DFT results

According to HSE06, BeZn$_2$P$_2$ [#137] has a calculated band gap of 1.13 eV. At the r2SCANh level, HgAsO$_3$ [#162] shows a calculated band gap of 2.60 eV. According to r2SCANh, AgScS$_2$ [#166] has a calculated band gap of 2.38 eV. According to r2SCAN, barium metatantalate [#123] has a formation energy of -3.23 eV per atom.